Computed values

B4 ZnO, F substitutional on O adjacent to a Cu substitutional on Zn, charge +1, spin 1/2, about Cs symmetry, nucleus: Zn with 4 O at 1.96 to 1.97 Å, 3.32 Å from the atom with the most spin, mean of 2 alike by PBEsol on HSE06 geometries (remark: the isotropic part lacks core polarization) → isotropic ⁶⁷Zn hyperfine coupling a -1.80 MHz, axial ⁶⁷Zn hyperfine coupling b (A∥ = a + 2b) 0.48 MHz
monoclinic indium gallium zinc oxide (InGaZnO4) (P2/m), vacant Ga site adjacent to a W substitutional on In, Ga and Zn ordered in rows, charge +2, spin 1, on the In site with 6 O at a mean 2.19 Å, about C1 symmetry, nucleus: Zn with 4 O at 1.92 to 2.00 Å, 4.09 Å from the atom with the most spin by r²SCAN on HSE06 geometries (remark: the isotropic part lacks core polarization) → isotropic ⁶⁷Zn hyperfine coupling a -16.1 MHz, axial ⁶⁷Zn hyperfine coupling b (A∥ = a + 2b) 2.70 MHz